DFT results

At the vdW-DF2 level, Ti4N3 (Cmmm, #65) shows a DOS near E_F (about ±0.4 eV) of 0.516 states/eV per atom.
At the PBEsol level, tin-site lead (PbSn) in CoSn2 (cobalt distannide) (I4/mcm, #140) (on 1 of 16 sublattice sites) shows a DOS near E_F (about ±0.4 eV) of 0.556 states/eV per atom.